barium ruthenium lead sulfide (Ba2RuPbS6) (P4/mmm), 1 GPa; DFT (r2SCAN) (remark: doubtful); spin polarisation near the Fermi level: -51.32 %
intermetallic UCoAl (P-62m), under biaxial strain of +1.5% in the (0001) plane; DFT-PBEsol; spin polarisation near the Fermi level: 52.52 %; mean in-plane stress, positive in tension: 2.360 GPa
intermetallic RuCo3Ni3 (R3m), under biaxial strain of +1.5% in the (0001) plane; DFT (r2SCAN); spin polarisation near the Fermi level: -56.33 %; largest spin moment on one atom: 2.024 μB; energy relative to the unstrained cell: 6.644 meV/atom; mean in-plane stress, positive in tension: 6.193 GPa
MnFe2CoNi2 (Pmmm); DFT-PBEsol; spin polarisation near the Fermi level: -49.65 %; largest spin moment on one atom: 3.218 μB
C15 PuNi2 (Fd-3m); DFT-PBEsol; spin polarisation near the Fermi level: 83.07 %; largest spin moment on one atom: 4.570 μB
rubidium copper scandium fluoride (RbCuScF6) (P312), at the lattice parameters of RbCuAlF6; MS-B86bl; spin polarisation near the Fermi level: -100 %; largest spin moment on one atom: 0.774 μB
Pt2 S4 Te2 V1 (C2/m); DFT (LDA) (remark: doubtful); spin polarisation near the Fermi level: 74.07 %
Mn5Fe2Co3 (P4/mmm), +1% biaxial strain in the (100) plane; DFT-PBEsol; spin polarisation near the Fermi level: 78.76 %; largest spin moment on one atom: 2.657 μB; energy relative to the unstrained cell: 1.985 meV/atom; mean in-plane stress, positive in tension: 2.851 GPa
Cl1 Cu1 La1 O7 Sb2 (P4/mmm), 3 GPa; DFT (r2SCAN); spin polarisation near the Fermi level: -63.46 %; largest spin moment on one atom: 0.693 μB
ScTi4In5 (P4/mmm); DFT-PBEsol; spin polarisation near the Fermi level: 7.81 %; largest spin moment on one atom: 0.387 μB
intermetallic FePt6Ni (P4/mmm), under biaxial strain of -2% in the (001) plane; SCAN+rVV10 (remark: doubtful); spin polarisation near the Fermi level: -18.90 %
zirconium chromium nitride (Zr4CrN5) (R-3m), uniaxial [0001] strain of +1.2%; DFT-PBEsol; spin polarisation near the Fermi level: -15.66 %; uniaxial stress, positive in tension: 3.906 GPa
intermetallic Cr2Co3 (I4/mmm), 20 GPa; DFT (r2SCAN) (remark: doubtful); spin polarisation near the Fermi level: -17.26 %
cesium potassium vanadium bromide (Cs2KVBr6) (Fm-3m), ferromagnetic configuration; mTASK; spin polarisation near the Fermi level: 99.99 %; largest spin moment on one atom: 2.215 μB
intermetallic CoAg2Cu3 (P3m1); DFT-PBEsol (remark: doubtful); spin polarisation near the Fermi level: -44.55 %
intermetallic Ni4Au2Ag3 (C2/m), at the lattice parameters of Pd4Au2Ag3; DFT (r2SCAN); spin polarisation near the Fermi level: -60.21 %; largest spin moment on one atom: 0.810 μB
Ge1 Nd1 Pt2 Si1 (I4mm); DFT-PBEsol; spin polarisation near the Fermi level: 50.00 %; largest spin moment on one atom: 3.037 μB
intermetallic CoNiAg6 (Cmmm); DFT-PBEsol (remark: doubtful); spin polarisation near the Fermi level: -33.61 %
strontium vanadium niobium oxide (Sr2VNbO6) (C2/m), ferromagnetic configuration; rev-vdW-DF2 (remark: doubtful); spin polarisation near the Fermi level: 35.19 %; largest spin moment on one atom: 0.705 μB
magnesium cobalt copper oxide (Mg2Co2CuO5) (Amm2); DFT (r2SCAN); spin polarisation near the Fermi level: -52.17 %; largest spin moment on one atom: 2.261 μB
RbTiBr3 (P63/mmc), -1.6% biaxial strain in the (11-20) plane; DFT (r2SCAN) (remark: doubtful); spin polarisation near the Fermi level: 78.98 %
Mn4AuC2As (P-6m2); BEEF-vdW; spin polarisation near the Fermi level: -33.58 %; largest spin moment on one atom: 2.464 μB
Mn3Co4Ge (Fmmm); DFT (r2SCAN) (remark: doubtful); spin polarisation near the Fermi level: 50.30 %
gadolinium indium silicide (Gd3In3Si) (Imm2); DFT-PBEsol; spin polarisation near the Fermi level: -14.01 %; largest spin moment on one atom: 6.961 μB